## Ni8Sb (I4/mmm), (101) surface, 12.9 Å film
PBEsol results
⟨d_NN⟩: 2.395 Å
vertical distance between the film's topmost and bottommost nuclei: 11.50 Å
min. internuclear distance: 2.335 Å

## (100) Ni2Ge3O8 surface (C2/m, no. 12), film thickness 4.7 Å
HSE06 results
⟨d_NN⟩: 1.867 Å
vertical distance between the film's topmost and bottommost nuclei: 3.205 Å
min. internuclear distance: 1.857 Å

## (101) Al2Rh3W surface (P4/mmm, no. 123), film thickness 11.0 Å
r2SCAN results
⟨d_NN⟩: 2.525 Å
vertical distance between the film's topmost and bottommost nuclei: 10.11 Å
min. internuclear distance: 2.450 Å

## (101) Co2IrHf2 surface (P4/mbm, no. 127), film thickness 9.1 Å
r2SCAN results
⟨d_NN⟩: 2.403 Å
vertical distance between the film's topmost and bottommost nuclei: 8.196 Å
min. internuclear distance: 2.197 Å

## (100) CoCu2Sr2O2Se2 surface (I4/mmm, no. 139), film thickness 5.8 Å
PBEsol results
⟨d_NN⟩: 2.250 Å
vertical distance between the film's topmost and bottommost nuclei: 4.530 Å
min. internuclear distance: 1.843 Å

## (001) AgCa2N surface (Cmcm, no. 63), film thickness 9.8 Å
r2SCAN results
⟨d_NN⟩: 2.489 Å
vertical distance between the film's topmost and bottommost nuclei: 7.391 Å
min. internuclear distance: 2.355 Å

## (100) In2CuPSe2 surface (I-4m2, no. 119), film thickness 10.3 Å
r2SCAN results
⟨d_NN⟩: 2.466 Å
vertical distance between the film's topmost and bottommost nuclei: 8.774 Å
min. internuclear distance: 2.344 Å

## (100) GaAgLa6 surface (I4/mmm, no. 139), film thickness 10.6 Å
r2SCAN results
⟨d_NN⟩: 3.248 Å
vertical distance between the film's topmost and bottommost nuclei: 8.234 Å
min. internuclear distance: 3.136 Å

## (100) PdK2Te2 surface (Immm, no. 71), film thickness 12.0 Å
r2SCAN results
⟨d_NN⟩: 2.939 Å
vertical distance between the film's topmost and bottommost nuclei: 10.25 Å
min. internuclear distance: 2.531 Å

## (100) Pt2LaMg2 surface (I4/mmm, no. 139), film thickness 10.2 Å
r2SCAN results
⟨d_NN⟩: 2.735 Å
vertical distance between the film's topmost and bottommost nuclei: 8.479 Å
min. internuclear distance: 2.587 Å

## (101) Sc5Si3 surface (I4/mcm, no. 140), film thickness 7.1 Å
r2SCAN results
⟨d_NN⟩: 2.702 Å
vertical distance between the film's topmost and bottommost nuclei: 5.897 Å
min. internuclear distance: 2.629 Å

## (010) Al8CuRu3 surface (Immm, no. 71), film thickness 8.3 Å
r2SCAN results
⟨d_NN⟩: 2.537 Å
vertical distance between the film's topmost and bottommost nuclei: 6.776 Å
min. internuclear distance: 2.482 Å